r2SCAN+rVV10 predicts that Ge2As2S5 (P-3m1) has a reciprocal of the direction-averaged inverse hole effective mass of 0.278 mₑ.
HSE06 hybrid DFT predicts that monoclinic HfMgN₄Sc₂ (P2/m) (under uniaxial strain of +1% in the [100] direction) has a calculated bandgap of 0.7 eV.
SCAN gives hexagonal C₂CuInTi₄ (P6̄m2) a formation energy per atom of -0.7 eV/atom.
DFT (PBEsol) gives orthorhombic potassium calcium bromide (KCaBr₃) (Cmcm) ((001) plane strained biaxially by -2.25%, remaining dimensions unchanged) a min. optical phonon freq. at Γ (imag. as negative) of 41.20 cm-1.
DFT (PBEsol) gives orthorhombic AlCo₄Ga₃Y₂ (Amm2) a DOS within ~0.2 eV of EF of 0.632 states/eV per atom, a GH of 46.09 GPa, a Hill-averaged Young's modulus of 123.0 GPa, a VRH Poisson's ratio of 0.334, a polycrystalline longitudinal sound velocity of 5.173 km s⁻¹ and a vt (polycrystal) of 2.582 km s⁻¹.
HSE06 hybrid DFT gives tetragonal F₅HgRb₂ (P4/mmm) (lattice parameters set to Cs₂HgF₅ values) (remark: without LO-TO splitting) a highest Γ-point phonon frequency of 442 cm-1.
optB86b-vdW predicts that ZrAl3-type Pd3In (I4/mmm) (+2% biaxial strain in the (100) plane) (remark: doubtful: the average over energy may be far from the value at the Fermi level itself, and can even change the other way) has a DOS within ~0.2 eV of EF of 0.461 states/eV per atom.
DFT (PBEsol) gives orthorhombic C₄Si₃Ti (Amm2) ((001) in-plane biaxial strain of -2%) a min. optical phonon freq. at Γ (imag. as negative) of 171.8 cm-1, a directionally averaged lattice thermal conductivity κL at 300 K of 122.7 W/mK and an average κL at 300 K (isotopically pure) of 135.8 W/mK.